Within DFT-PBEsol, InGaNAs [No. 160] (ε_biaxial = -1%, strain plane (0001) in the ordered-cell basis) is found to have a density of states within about 0.4 eV of the Fermi energy of 0.099 states/eV per atom. Ag substituting for Mg in hcp Mg [P63/mmc] (4.17% Ag) was studied in DFT (r2SCAN), where its density of states within about 0.4 eV of the Fermi energy equals 0.340 states/eV per atom. A neutral zinc vacancy (VZn) in Au2ZnSiO4 [No. 164] (32-atom simulation cell) was studied in DFT-PBE (remark: doubtful), where its density of states within about 0.4 eV of the Fermi energy equals 0.661 states/eV per atom. Substitutional chromium on the tungsten site (CrW) in WSiC2 [No. 160] (substitution level 1/7) was studied in r²SCAN+rVV10 (remark: doubtful: the cell isn't fully relaxed), where its density of states within about 0.4 eV of the Fermi energy equals 0.412 states/eV per atom, its net spin magnetic moment per cell equals 0.004 μB and its largest on-site spin moment equals 0.001 μB. Substitutional vanadium on the niobium site in HfNbS4 [No. 10] (substitution level 1/4) was studied in PBE+D3(BJ) (remark: doubtful), where its density of states within about 0.4 eV of the Fermi energy equals 0.381 states/eV per atom, its net spin magnetic moment per cell equals 1.798 μB and its largest on-site spin moment equals 1.409 μB. Cu substituting for Pd in PdPb2 [I4/mcm] (1 in 8) was studied in DFT (r2SCAN), where its density of states within about 0.4 eV of the Fermi energy equals 0.442 states/eV per atom. Within DFT (r2SCAN), VSnS3Se [No. 11] is found to have a density of states within about 0.4 eV of the Fermi energy of 0.492 states/eV per atom, a DOS spin polarization near EF of 58.55 % and a largest on-site spin moment of 1.298 μB. NbMo3CN3 [No. 156] was studied in DFT (LDA), where its density of states within about 0.4 eV of the Fermi energy equals 0.374 states/eV per atom.